Relaxed structures from a DFT study of In on Al's site near the interface of amorphous Al2O3 on amorphous InGaZn4O7

They can include metastable forms and reference structures, such as a clean host or a free molecule. Learned potentials proposed many of the starting structures, and made any amorphous part.

A periodic cell (Al103Ga22In23O310Zn88), relaxed in HSE06:
546
Lattice="11 11 0 -11 11 0 0 0 25.5228" pbc="T T T"
Zn 3.572 4.398 0.046
Zn 3.559 15.402 0.04
Al -7.383 12.345 0.05
Zn 0.548 1.326 0.201
O -2.453 7.75 0.162
Zn 0.565 12.382 0.167
O -5.475 14.921 0.176
O 5.505 14.877 0.159
O -2.446 18.761 0.162
Al -0.306 4.578 0.344
Zn 2.232 6.981 0.346
Al -0.329 15.61 0.334
Zn -5.918 8.631 0.371
Zn 5.072 8.638 0.35
Zn 2.23 17.983 0.368
Zn -0.493 18.923 0.427
Zn -0.498 7.873 0.476
Ga -4.367 11.493 0.516
Ga 6.63 11.488 0.507
O -4.001 9.726 0.575
O 6.995 9.723 0.563
In -3.431 5.817 0.654
O 3.175 8.85 0.737
In -3.448 16.829 0.665
O -7.804 8.842 0.775
O 2.991 5.626 1.419
O -4.996 7.198 1.415
O 5.995 7.21 1.409
Zn -2.386 13.299 1.413
Zn 8.612 13.283 1.417
O 2.991 16.62 1.427
O 3.943 12.844 1.651
O -7.034 12.862 1.704
O -0.573 1.551 1.839
O -0.561 12.563 1.807
O -3.232 3.97 2.056
O -0.13 4.477 2.126
O 0.864 7.588 2.112
In -3.26 8.44 2.107
In 7.741 8.454 2.1
O -4.13 12.359 2.116
O 6.856 12.36 2.105
O -3.229 14.976 2.067
O -0.139 15.487 2.116
O 0.867 18.609 2.099
In -5.278 14.198 2.272
In 5.712 14.194 2.251
Zn 4.458 6.524 2.377
Zn 4.457 17.525 2.38
O -2.351 6.574 2.533
O -2.369 17.585 2.545
Zn 1.37 5.697 2.576
Zn -8.634 8.907 2.62
Zn 2.366 8.9 2.58
Zn 1.359 16.707 2.574
Zn -0.3 10.891 2.75
Zn 10.731 10.893 2.812
O -1.462 9.348 2.933
O -1.467 20.362 2.939
O -9.314 10.689 3.042
O 1.674 10.688 3.013
Ga 3.057 11.967 3.022
Ga -7.941 11.962 3.061
Zn 0.333 13.796 3.15
Zn 0.334 2.79 3.163
O 4.864 4.876 3.309
O 4.876 15.875 3.3
Zn -0.509 18.706 3.545
In -2.062 4.82 3.631
Zn -0.501 7.701 3.559
O -7.203 7.916 3.624
O 3.787 7.923 3.61
O -4.038 9.578 3.631
O 6.95 9.584 3.623
In -2.06 15.828 3.634
O 2.181 2.453 3.8
O 4.387 11.02 3.838
O 2.182 13.449 3.779
O -6.592 11.016 3.851
Zn -4.688 11.647 3.866
Zn 6.295 11.643 3.855
Zn -5.707 8.941 4.441
Zn 5.288 8.935 4.433
O -5.448 13.546 4.367
O 5.528 13.546 4.353
O 1.965 16.457 4.444
O 1.961 5.47 4.452
In 3.435 3.863 4.647
Ga -2.356 10.005 4.581
Ga 8.631 10.007 4.582
In 3.448 14.853 4.628
O -0.79 3.398 4.694
O -0.788 14.394 4.683
Zn -5.237 5.713 4.831
O -0.727 11.164 4.754
O 10.267 11.153 4.791
Zn -5.244 16.711 4.833
O 0.925 8.396 4.88
O 0.919 19.371 4.871
O -1.04 6.306 5.013
O -1.032 17.297 5.012
Zn 2.609 7.324 5.077
Zn 1.038 10.349 5.108
Zn 2.607 18.311 5.079
O -3.416 5.01 5.278
Zn -10.011 10.309 5.255
O 7.664 11.424 5.345
O -3.417 16.021 5.282
O -3.322 11.414 5.359
O -4.646 7.363 5.558
O 6.337 7.367 5.552
In 0.386 4.838 5.739
Zn -6.737 11.465 5.737
Zn 4.24 11.461 5.727
In 0.392 15.824 5.733
O -2.066 8.626 5.766
O -2.079 19.616 5.752
Ga -2.869 6.86 5.903
Zn -1.579 12.536 5.931
Zn 9.417 12.544 5.933
Ga -2.887 17.861 5.898
O -6.356 15.638 6.09
O 4.641 15.641 6.082
O -5.902 9.737 6.202
O 5.089 9.742 6.187
O -8.589 11.227 6.214
O 2.385 11.206 6.204
In -4.551 14.22 6.189
In 6.441 14.216 6.18
In -0.255 7.955 6.607
In -0.273 18.919 6.598
O 1.81 3.592 6.675
O 1.803 14.574 6.678
O 3.246 18.729 6.849
O 3.244 7.729 6.852
Zn -4.361 10.803 6.92
Zn 6.626 10.811 6.905
Zn 1.524 1.67 7.036
O -5.621 12.455 7.026
O 5.358 12.458 7.011
Zn 1.514 12.651 7.043
O 8.182 13.45 7.143
O -2.808 13.455 7.144
Zn -5.673 8.128 7.233
Zn 5.312 8.135 7.227
O 0.559 6.166 7.418
O 0.563 17.151 7.42
Zn -8.232 9.584 7.453
Zn 2.743 9.583 7.464
O 0.725 20.48 7.455
O -0.296 1.477 7.596
O 0.742 9.425 7.579
O -0.304 12.457 7.601
O -2.262 6.916 7.727
O -2.254 17.919 7.716
Zn 4.691 5.123 7.975
Zn 4.691 16.119 7.971
Zn 2.319 6.799 8.247
O -4.74 15.044 8.195
O 6.261 15.047 8.186
Zn 2.331 17.78 8.235
O 6.768 9.66 8.446
Zn -1.293 2.865 8.548
Ga 1.977 3.841 8.53
O -5.392 6.758 8.541
O 5.614 6.763 8.53
O -4.224 9.656 8.464
Ga 1.977 14.83 8.531
Zn -6.759 12.18 8.582
Zn 4.241 12.183 8.581
Zn -1.293 13.855 8.551
Zn 0.042 21.834 8.642
Zn 0.039 10.832 8.671
Zn -3.683 5.635 8.831
Zn -3.998 13.367 8.807
Zn 7.002 13.375 8.806
Zn -3.681 16.627 8.838
O -7.162 10.3 8.92
O 3.838 10.3 8.921
O -8.436 13.126 8.898
O 2.561 13.116 8.902
Zn -0.743 5.731 8.964
Zn -0.737 16.713 8.967
O 3.122 5.127 9.116
In -2.659 8.521 9.142
In 8.324 8.518 9.128
O 3.122 16.119 9.114
O -2.204 4.475 9.343
O -2.201 15.468 9.345
O 0.402 4.017 9.423
O 0.407 15.003 9.434
O -1.493 10.131 9.726
O 9.511 10.123 9.691
O 2.386 7.727 9.882
O -5.309 12.404 9.934
O 5.692 12.413 9.932
O 2.364 18.739 9.85
Zn -5.281 10.248 10.107
Zn 5.708 10.246 10.09
O -2.43 13.043 10.084
O 8.57 13.049 10.08
O -9.823 10.963 10.249
O -0.532 7.127 10.284
O 1.182 10.971 10.274
O -0.531 18.117 10.277
O -3.447 7.101 10.419
Zn -5.456 7.281 10.404
Zn 5.537 7.279 10.393
O -3.449 18.093 10.407
In -8.143 9.609 10.686
In 2.858 9.615 10.695
Ga 8.573 11.373 10.812
Ga -2.422 11.382 10.851
In -8.849 12.687 10.978
In 2.154 12.694 10.992
Ga -2.568 3.687 11.109
Ga 1.105 7.266 11.081
Ga -2.564 14.672 11.115
Ga 1.109 18.256 11.068
Zn 3.479 5.106 11.232
O -6.227 8.847 11.242
O 4.777 8.846 11.238
Zn 3.486 16.108 11.238
Zn 0.409 4.401 11.389
Zn -0.204 9.977 11.419
O -3.82 10.411 11.401
O 7.185 10.39 11.366
Ga -5.588 13.469 11.395
Ga 5.415 13.477 11.396
O -4.383 14.886 11.358
O 6.616 14.899 11.362
Zn 0.421 15.394 11.4
Zn -0.21 20.962 11.391
O -7.289 14.18 11.497
O 3.714 14.185 11.501
Zn -2.003 6.972 11.741
Zn -2.005 17.952 11.726
O -1.396 4.939 11.85
O -7.51 11.311 11.81
O 3.498 11.318 11.821
O 4.962 6.139 11.937
O -1.389 15.924 11.851
O -6.04 6.149 11.951
O 1.21 19.81 12.038
O 0.727 2.65 12.148
O 1.712 5.763 12.056
O 1.213 8.818 12.056
O 1.724 16.766 12.054
O -1.188 11.438 12.192
O 9.795 11.417 12.164
O 0.746 13.656 12.181
O -1.584 19.649 12.648
O -1.574 8.664 12.672
Zn -4.513 5.309 12.787
Zn -4.518 16.291 12.779
O -2.527 2.642 12.893
O -2.533 13.624 12.898
Zn 4.758 7.847 12.971
Zn -6.251 7.86 12.986
Zn -3.238 9.594 13.046
Zn 7.763 9.595 13.024
Ga -0.809 1.964 13.11
O -5.373 12.632 13.138
O 5.644 12.638 13.132
Ga -0.797 12.981 13.158
Al -6.884 11.53 13.413
Al 4.135 11.54 13.419
O -2.984 6.254 13.624
O -2.99 17.237 13.61
Zn 0.046 8.599 13.713
Zn 0.035 19.571 13.685
Zn -1.322 5.295 13.802
Zn -1.325 16.277 13.803
O 3.021 7.529 13.853
O 3.021 18.537 13.885
Al 2.021 6.066 14.027
Al 2.019 17.075 14.047
Zn 1.559 2.696 14.14
O -4.639 8.349 14.105
O 6.359 8.331 14.105
Ga -3.878 13.407 14.121
Ga 7.124 13.43 14.116
Zn -6.686 14.238 14.063
Zn 4.316 14.264 14.089
O 2.737 4.422 14.219
O 0.243 6.687 14.244
Zn 1.582 13.687 14.168
O 2.725 15.429 14.246
O 0.234 17.664 14.231
O -6.761 9.991 14.34
O 4.249 9.989 14.33
O -7.83 12.653 14.267
O 3.207 12.663 14.294
O -4.801 15.059 14.334
O 6.192 15.074 14.339
O 0.177 1.257 14.429
O -0.436 3.759 14.401
O -0.471 14.72 14.409
O 0.214 12.248 14.457
O 7.222 10.65 14.606
O -3.768 10.652 14.632
O 1.246 20.631 14.825
Al -8.135 8.927 14.943
Al 2.886 8.912 14.919
O 1.277 9.645 14.867
Al -3.422 7.332 14.986
Al -3.414 18.319 14.969
Al -5.197 9.776 15.265
Al 5.808 9.765 15.251
Al -10.634 10.994 15.544
Al 0.4 11.012 15.605
O -3.201 12.891 15.783
O 7.804 12.895 15.77
O -1.935 18.814 15.843
O -1.959 7.838 15.885
O 4.363 5.664 15.985
O 1.845 5.99 15.981
O -1.262 10.432 15.986
O 9.713 10.416 15.952
Al -2.855 11.186 16.008
Al 8.132 11.187 15.983
Al -5.09 15.77 16.04
O 4.331 16.687 16.018
O 1.82 17.015 15.998
Al -0.216 3.787 16.116
Al 2.98 4.409 16.125
Al 0.224 6.714 16.064
O -6.412 14.221 16.133
Al -0.245 14.769 16.127
Al 5.897 15.792 16.055
Al 0.182 17.714 16.056
O -4.233 6.399 16.204
O 4.6 14.255 16.16
Al 2.957 15.439 16.162
O -4.169 17.378 16.227
O 1.506 3.24 16.254
O 1.491 14.259 16.284
O 3.246 8.346 16.535
O -0.856 5.432 16.616
O -7.815 8.429 16.587
O -5.665 11.16 16.569
O 5.338 11.17 16.556
O -0.904 16.418 16.578
O -4.63 8.909 16.709
O 6.403 8.913 16.695
O -3.577 4.181 16.961
Al -1.235 8.975 16.991
O -10.09 11.515 17.049
O -3.607 15.17 16.971
Al -1.263 19.965 16.967
O 0.376 8.206 17.056
O 0.915 11.545 17.125
Al -6.162 12.779 17.109
Al 4.855 12.797 17.107
O 0.338 19.196 17.067
O -1.147 2.904 17.252
O -1.148 13.861 17.264
Al 3.534 6.454 17.381
Al 3.502 17.492 17.411
Al 1.622 1.973 17.514
Al -3.057 13.561 17.528
Al 7.969 13.553 17.518
Al -2.471 16.403 17.522
Al -2.405 5.35 17.564
Al 1.621 13.021 17.574
O -3.257 11.011 17.749
O 7.748 11.019 17.726
Al -4.582 7.447 17.778
Al 6.41 7.467 17.786
Al 2.011 8.614 17.771
Al 1.928 19.668 17.825
O 3.084 4.696 17.91
O -7.713 12.524 17.94
O 3.056 15.732 17.948
Al -4.916 10.242 17.99
Al 6.095 10.256 17.972
O 3.305 12.573 17.952
O -4.854 13.354 18.2
O 6.179 13.376 18.198
O 5.037 6.528 18.413
O -5.98 6.555 18.434
O -3.223 6.575 18.537
O 2.453 7.162 18.601
O -3.226 17.63 18.568
O 2.429 18.219 18.626
O -1.464 9.476 18.696
O 2.444 9.993 18.724
O -1.515 20.433 18.664
O -8.779 10.045 18.844
O 1.097 2.907 18.909
O 1.078 13.957 18.965
Al -0.793 3.068 19.109
O -1.822 4.578 19.132
O -5.014 8.812 19.082
O 5.921 8.825 19.052
O 8.795 12.902 19.082
O -2.294 12.966 19.105
Al -0.836 14.099 19.113
O -1.838 15.613 19.067
Al 8.947 11.142 19.233
Al 3.41 11.369 19.244
O -5.907 11.13 19.34
Al -2.094 11.202 19.261
O 5.163 11.184 19.309
Al -7.664 11.345 19.26
Al 2.51 4.131 19.445
Al 2.498 15.205 19.511
Al -5.258 14.099 19.727
Al 5.731 14.098 19.723
O -4.561 4.695 20.067
O 1.155 5.221 20.061
Al -5.825 5.939 20.077
Al 5.193 5.934 20.067
O 0.63 8.144 20.081
Al -1.078 8.454 20.066
O -7.062 14.101 20.097
O 3.948 14.133 20.121
O -4.547 15.697 20.056
O 1.126 16.34 20.055
Al -2.818 16.64 20.141
O 0.734 19.424 20.147
Al -0.989 19.513 20.06
Al -2.872 5.596 20.162
Al 2.029 6.876 20.306
O 10.673 11.248 20.259
O -0.469 11.465 20.273
Al 2.028 17.983 20.331
In 1.121 10.101 20.389
Al -9.816 10.153 20.419
O -1.865 7.038 20.501
O -1.656 18.003 20.463
O 3.576 5.579 20.632
Al -5.953 8.646 20.573
Al 4.998 8.652 20.553
O -3.256 10.816 20.577
O 7.77 10.801 20.553
O 3.558 16.597 20.638
O -8.556 11.431 20.793
O 2.589 11.525 20.807
O -0.446 3.002 20.943
Al 6.128 11.347 20.869
Al -4.905 11.353 20.891
O -7.686 8.345 20.98
O 3.263 8.335 20.965
O -0.539 14.144 20.96
O -5.154 7.152 21.196
O 5.832 7.178 21.173
O -5.112 13.078 21.157
O 5.901 13.069 21.153
Al 0.607 4.314 21.435
Al 0.546 15.444 21.42
O -1.409 9.246 21.639
O 5.273 10 21.635
O -1.471 20.19 21.643
Al -0.25 1.405 21.677
O -5.709 9.983 21.671
Al -0.321 12.56 21.698
Al -6.774 13.646 21.851
Al 4.265 13.624 21.852
O -2.61 5.489 22.05
O 2.156 14.821 22.029
O -2.635 16.566 22.017
O 2.226 3.725 22.061
O 1.834 6.593 22.128
O 1.822 17.66 22.137
Al -2.005 7.233 22.236
Al -2.564 10.518 22.229
Al 8.411 10.476 22.221
Al -1.969 18.31 22.183
O -10.059 10.091 22.359
Al 3.29 5.331 22.507
O 9.234 12.123 22.526
Al 3.271 16.348 22.503
O 0.952 10.124 22.556
Al -8.652 11.326 22.584
Al 2.351 11.374 22.613
O -1.789 12.176 22.572
Al -8.029 8.077 22.746
Al 2.974 8.055 22.734
O -7.046 12.154 22.776
O -6.286 15.089 22.82
O 4.701 15.083 22.819
O 1.064 1.617 22.948
O 3.962 12.182 22.851
O 1.052 12.689 22.89
O -0.19 4.77 22.969
O -3.377 7.93 23.012
O 7.63 7.953 22.984
O -4.176 11.333 22.993
O 6.834 11.309 22.97
O -0.225 15.858 22.977
Al -5.039 7.216 23.087
Al 5.974 7.228 23.063
O -6.799 6.834 23.163
O 4.212 6.827 23.151
O -0.576 7.47 23.263
Al -2.061 15.611 23.344
O -0.57 18.51 23.279
Al -2.022 4.525 23.355
Al -0.409 9.291 23.425
Al 5.062 10.547 23.377
Al -5.939 10.57 23.389
O -3.459 14.405 23.409
O 7.549 14.355 23.418
Al -0.384 20.319 23.371
O 3.285 9.826 23.462
O -7.75 9.854 23.487
Al 0.82 6.34 23.646
Al 7.893 12.635 23.553
Al -3.145 12.683 23.562
Al 0.814 17.38 23.66
Al 1.652 3.262 23.79
Al 1.622 14.319 23.755
O -2.054 9.944 23.895
O 8.96 9.949 23.89
Al -4.966 15.241 24.003
Al 6.035 15.211 23.998
O 2.283 5.086 24.091
O -5.251 8.867 24.091
O 5.759 8.864 24.075
O 2.27 16.118 24.088
O -4.477 5.874 24.213
O 1.92 7.861 24.186
O -4.464 16.9 24.201
O 1.931 18.882 24.218
Al 7.694 8.888 24.543
Al -3.318 8.889 24.553
O -7.976 13.738 24.777
O 2.969 13.764 24.769
Al 2.087 9.568 24.948
Al -8.883 9.578 25.006
O 0.401 3.156 25.115
O -1.917 4.722 25.128
O 0.271 9.485 25.141
O -5.96 11.407 25.089
O 5.046 11.393 25.078
O 0.364 14.196 25.078
O -1.94 15.765 25.125
O 0.294 20.554 25.082
O 8.01 12.449 25.274
O -3.016 12.484 25.279
O 0.345 6.144 25.419
O 2.151 11.333 25.388
O 0.337 17.174 25.427
O -8.826 11.322 25.513
Al 3.611 12.351 25.498
